## monoclinic HfO2, Os_{Hf} center, charge -1, spin 1/2, about C1 symmetry, nucleus: O with 3 Hf at 2.12 to 2.26 Å and 1 Os at 2.18 Å, 2.18 Å from the atom with the most spin
HSE06 results
smallest-magnitude principal value of the ¹⁷O hyperfine tensor: -5.15 MHz
intermediate-magnitude principal value of the ¹⁷O hyperfine tensor: -6.11 MHz
¹⁷O principal hyperfine coupling constant (largest in magnitude): -16.4 MHz
core contribution to the ¹⁷O Fermi contact term: 1.64 MHz

## theta-Al2O3, (H_{i} + Mg_{Al}) complex, charge +1, spin 1/2, on the Al site with 6 O at a mean 1.93 Å, about C1 symmetry, nucleus: O with 3 Al at 1.77 to 1.87 Å, 2.63 Å from the atom with the most spin
HSE06 results
remark: HSE06, which gave the structure, may spread the hole too far
smallest-magnitude principal value of the ¹⁷O hyperfine tensor: 0.00 MHz
intermediate-magnitude principal value of the ¹⁷O hyperfine tensor: 0.17 MHz
¹⁷O principal hyperfine coupling constant (largest in magnitude): -30.3 MHz
core contribution to the ¹⁷O Fermi contact term: 8.12 MHz